Calculated properties

We ran r2SCAN on r2SCAN+rVV10 geometries on a C atom (in C6H19N2Si, which has no bond to the surface; bonded to 3 H and N; C-N 1.46 Å) of reacted SiMe2(NMe2)2 (turned into C6H19N2Si (with H from the slab, with no bond to the surface)) on H-covered Ru(0001) (θ = 1 ML, fcc sites) (coverage 0.99 per nm²) (remark: other products may be lower) and found that its Bader effective charge of carbon in the ground state is 0.38 e.

When gaseous MnH (name: manganese monohydride) is calculated with ωB97M-V without VV10//ωB97X-D3(BJ) (remark: not checked against measurements; a ground state's spin is unsure), the static isotropic electronic polarizability α$_{iso}$ is 8.61 Å³.

When the 180° polarization domain wall on (31$\bar{4}$0) in wurtzite-structure BN (an IDB* with a kink every 3½ cells, whose step moves those kinks, at -4% biaxial strain across the polar axis) is calculated with DFT-r2SCAN (remark: not checked against measurements), the domain wall energy is 1055.7 mJ/m², the DW migration barrier (whole wall, one step) is 510.9 mJ/m² and the polarization change across the domain wall is 455.0 μC/cm2.

When an In atom (bonded to 5 O; 2.80 Å from the defect) at an O vacancy holding two H (charge +2; as one H on metal and a hydroxyl; the missing O was bonded to 1 In and 2 Ga; nearest metals Ga at 1.9 Å, Ga at 2.1 Å, In at 2.3 Å, Zn at 2.9 Å and Zn at 3.1 Å) in InGaZnO$_{4}$ with an amorphous structure is calculated with HSE06 on r2SCAN geometries (remark: such values missed their lab check, which had only other elements; a learned potential made the glass; includes a lasting rearrangement of the glass), the QCC C_Q for In-115 is -271 MHz.

When wurtzite-structure AlN with 8.33% of its cation sites occupied by In ((0001) film at -3% biaxial strain, one quasi-random Al44In4N48 cell, lowest unconstrained path found for polarization reversal in 48 formula units) is calculated with r2SCAN+rVV10, the cell volume per cation at the saddle point is 21.02 Å³, the transition-state c/a ratio is 1.721 and the calculated E$_{g}$ (at the transition state) is 3.98 eV.

We ran LAK on rock-salt tin arsenide (Fm$\bar{3}$m) (remark: not checked against measurements) and found that its S$_{F}$, summed over both spins is 31.3 Å⁻², its average Fermi velocity is 15.2 ×10⁵ m/s and its N(E$_{F}$) is 0.305 states/(eV atom).

We ran ωB97X-D3(BJ) on gaseous NbO2F⁺ (doublet, cation of: fluorodioxoniobium) and found that its ω_1 (harmonic, 6 modes in ascending order) is 178 cm^-1, its ω_2 (harmonic, 6 modes in ascending order) is 215 cm^-1, its ω_3 (harmonic, 6 modes in ascending order) is 250 cm^-1, its ω_4 (harmonic, 6 modes in ascending order) is 659 cm^-1, its ω_5 (harmonic, 6 modes in ascending order) is 775 cm^-1 and its ω_6 (harmonic, 6 modes in ascending order) is 1076 cm^-1.

When an yttrium interstitial defect (Y$_{\mathrm{i}}$) in diamond cubic silicon (Fd$\bar{3}$m) (charge +1, spin 1, about C3v symmetry, nucleus: Si with 4 Si at 2.35 to 2.36 Å, 5.99 Å from the atom with the most spin, mean of 3 alike) is calculated with DFT-HSE06 (remark: the ground state is unsure; the isotropic part lacks core polarization), the Si-29 contact hyperfine constant is -10.3 MHz and the b(²⁹Si) (A∥ = a + 2b) is -0.19 MHz.